Simulation summary

DFT (r2SCAN) gives NbFeRuPt (space group Pmmm) a real part of the relative permittivity at 633 nm of 12 and an ε2 at 633 nm of 41. DFT (r2SCAN) gives SrCu4In2 (space group I4/mcm, #140) a real part of the relative permittivity at 633 nm of -2.5 and an ε2 at 633 nm of 12. DFT (r2SCAN) gives HfCuSiAs (space group P4/nmm, #129) a real part of the relative permittivity at 633 nm of 9.8 and an ε2 at 633 nm of 16. DFT (r2SCAN) gives VCuZn2 (space group P4/mmm, #123) a real part of the relative permittivity at 633 nm of 2.8 and an ε2 at 633 nm of 24. DFT (r2SCAN) gives Ti2Ta (space group P6/mmm, #191) a real part of the relative permittivity at 633 nm of 2.2 and an ε2 at 633 nm of 34. DFT (r2SCAN) predicts that YMg2Au (space group Cmcm, #63) has a real part of the relative permittivity at 633 nm of -13 and an ε2 at 633 nm of 20. DFT (r2SCAN) gives L12 ZrIr3 (space group Pm-3m) a real part of the relative permittivity at 633 nm of 2.6 and an ε2 at 633 nm of 22. DFT (r2SCAN) predicts that In5Bi (space group C2/m, #12) has a real part of the relative permittivity at 633 nm of -32 and an ε2 at 633 nm of 27. r2SCAN+rVV10 predicts that BaSrPdIn (space group R3m, #160) has a real part of the relative permittivity at 633 nm of -5.9 and an ε2 at 633 nm of 7.3. DFT (r2SCAN) gives Sc2TiIr5B2 (space group P4/mbm, #127) a real part of the relative permittivity at 633 nm of 15 and an ε2 at 633 nm of 22. DFT (r2SCAN) gives Rh4PdAl5 (space group P4/mmm) a real part of the relative permittivity at 633 nm of -3.4 and an ε2 at 633 nm of 12. DFT (r2SCAN) gives Cu4Au4Sn (space group I4/m, #87) a real part of the relative permittivity at 633 nm of -12 and an ε2 at 633 nm of 12. DFT (r2SCAN) gives Y2IrGa8 (space group P4/mmm, #123) a real part of the relative permittivity at 633 nm of -6.9 and an ε2 at 633 nm of 25. r2SCAN+rVV10 gives CaScTe2 (space group R-3m, #166) a real part of the relative permittivity at 633 nm of 3.4 and an ε2 at 633 nm of 2.6. r2SCAN+rVV10 predicts that CsK2Ag2Cl7 (space group I4/mmm, #139) has a real part of the relative permittivity at 633 nm of 0.06 and an ε2 at 633 nm of 0.67. DFT (r2SCAN) gives Ba3Mg3Ag8 (space group Immm) a real part of the relative permittivity at 633 nm of -12 and an ε2 at 633 nm of 12. DFT (r2SCAN) gives Mg15Sn (space group P-6m2, #187) a real part of the relative permittivity at 633 nm of -32 and an ε2 at 633 nm of 13. DFT (r2SCAN) gives ZrPt2Au (space group I-4m2, #119) a real part of the relative permittivity at 633 nm of 22 and an ε2 at 633 nm of 17. r2SCAN+rVV10 gives La5SnSe4 (space group I4/m) a real part of the relative permittivity at 633 nm of 2.8 and an ε2 at 633 nm of 6.8. DFT (r2SCAN) gives Sc2CrRu5B2 (space group P4/mbm) a real part of the relative permittivity at 633 nm of 1.3 and an ε2 at 633 nm of 34. DFT (r2SCAN) gives CaCu9Sn2 (space group P4/mbm, #127) a real part of the relative permittivity at 633 nm of -7.3 and an ε2 at 633 nm of 24. DFT (r2SCAN) predicts that ScAgGa (space group P6_3/mmc, #194) has a real part of the relative permittivity at 633 nm of -5.7 and an ε2 at 633 nm of 14. DFT (r2SCAN) predicts that ScPt2Al4 (space group Pnma, #62) has a real part of the relative permittivity at 633 nm of -2.6 and an ε2 at 633 nm of 17. DFT (r2SCAN) predicts that Hf2NbC3 (space group P-3m1) has a real part of the relative permittivity at 633 nm of 6.5 and an ε2 at 633 nm of 7.6.